Calculated properties

Crystal  System  Functional  Remark  Result
clean RuAl(110) surface  P atom (bonded to 3 H, and to Ru of the surface) of intact adsorbed PH3, coverage 1.00 per nm²  PBEsol ΔSCF on r²SCAN+rVV10 geometries  not checked against measurements; at best metastable, as a reacted form is lower  work-function-corrected P 2p3/2 binding energy shift vs. P with 3 bonded H neighbours in PH₃ vapour (Φ of the adsorbate-free surface added) -1.71 eV
amorphous Al2O3 with 7.2 F per nm²  P atom (bonded to 3 H, and to Al of the surface) of intact adsorbed PH3, coverage 0.90 per nm²  PBEsol ΔSCF on r²SCAN+rVV10 geometries  not checked against measurements; one small patch, and a learned potential made the glass; the surface is metastable, as it has a lower form  XPS chemical shift of P 2p3/2 vs. P bonded to 3 H in PH₃(g) 1.28 eV
bare Al(111)  P atom (bonded to 3 H, and to Al of the surface) of intact adsorbed PH3, coverage 0.91 per nm²  r²SCAN ΔSCF on r²SCAN+rVV10 geometries  not checked against measurements  work-function-corrected P 2p3/2 binding energy shift vs. P with 3 bonded H neighbours in PH₃ vapour (Φ of the adsorbate-free surface added) -1.58 eV; phosphorus 2p3/2 chemical shift (initial-state part, relative to phosphorus bonded to 3 H in PH₃ vapour, after adding the work function of the surface without adsorbates) 1.65 eV; relaxation contribution to the P 2p3/2 chemical shift relative to P bonded to 3 H in the free PH₃ molecule, after addition of the adsorbate-free substrate's work function -3.23 eV
bare Ir(111)  P atom (bonded to 3 H, and to Ir of the surface) of intact adsorbed PH3, coverage 0.98 per nm²  r²SCAN ΔSCF on r²SCAN+rVV10 geometries  not checked against measurements; at best metastable, as a reacted form is lower  work-function-corrected P 2p3/2 binding energy shift vs. P with 3 bonded H neighbours in PH₃ vapour (Φ of the adsorbate-free surface added) -0.62 eV; phosphorus 2p3/2 chemical shift (initial-state part, relative to phosphorus bonded to 3 H in PH₃ vapour, after adding the work function of the surface without adsorbates) 2.53 eV; relaxation contribution to the P 2p3/2 chemical shift relative to P bonded to 3 H in the free PH₃ molecule, after addition of the adsorbate-free substrate's work function -3.15 eV
bare W(110)  P atom (in HP; bonded to H, and to 4 W of the surface) of reacted PH3 (split into HP (on W) and 2 × H (on W)), coverage 0.88 per nm²  r²SCAN ΔSCF on r²SCAN+rVV10 geometries  not checked against measurements; other products may be lower  work-function-corrected P 2p3/2 binding energy shift vs. P with 3 bonded H neighbours in PH₃ vapour (Φ of the adsorbate-free surface added) -2.92 eV; phosphorus 2p3/2 chemical shift (initial-state part, relative to phosphorus bonded to 3 H in PH₃ vapour, after adding the work function of the surface without adsorbates) 1.19 eV; relaxation contribution to the P 2p3/2 chemical shift relative to P bonded to 3 H in the free PH₃ molecule, after addition of the adsorbate-free substrate's work function -4.11 eV
(2×2)-O_hcp/Ru(0001) at θ_O = 0.25  P atom (bonded to 3 H, and to Ru of the surface) of intact adsorbed PH3, coverage 0.99 per nm²  PBEsol ΔSCF on r²SCAN+rVV10 geometries  not checked against measurements; at best metastable, as a reacted form is lower  work-function-corrected P 2p3/2 binding energy shift vs. P with 3 bonded H neighbours in PH₃ vapour (Φ of the adsorbate-free surface added) -1.30 eV
amorphous SiO2 with 4.1 Si-CH3 per nm²  P atom (in a molecule with no bond to the surface; bonded to 3 O and C) of intact adsorbed BuPO3H2, coverage 0.69 per nm²  HSE06 ΔSCF on r²SCAN+rVV10 geometries  not checked against measurements; one small patch, and a learned potential made the glass  core-level P 2p3/2 binding-energy shift (relative to P bonded to 3 O and C in gaseous BuPO3H2) -1.30 eV